Computed values

the gas-phase reaction [GaH2Me]2 → 2 GaH2Me
functional: ωB97M-V//PBE0-D3(BJ)
remark: not checked against measurements
reaction free energy at 298 K and 1 bar: 43 kJ/mol
reaction free energy at 500 K and 1 bar: 7 kJ/mol
reaction free energy at 700 K and 1 bar: -28 kJ/mol